DFT results

Compound	Method	Closest Mo separation at the diffusion saddle point (lowest-barrier hop) [Å]	Elevation above the unadsorbed surface's outermost atom at the activated state of the easiest hop [Å]	net atomic charge from Bader analysis at the saddle of the easiest hop [e]	Magnitude of the adatom's Hirshfeld magnetic moment (spin only) at the easiest hop's transition state [μB]
single Al atom adsorbed on Mo(110) at a biaxial strain of −1.5%	r²SCAN+rVV10	2.54	2.06	0.60	0.00